{"compound": "MnFe₁₄Co", "space_group": "Cmmm", "system": "+1% uniaxial deformation along [100]", "method": "PBEsol", "DOS near EF (about ±0.4 eV) [states/eV per atom]": 0.987, "spin polarization near EF [%]": 31.19, "largest atomic spin magnetic moment [μ_B]": 2.301, "total energy per atom referenced to zero strain [meV atom⁻¹]": 0.676, "uniaxial stress (+ tensile, − compressive) [GPa]": 2.004}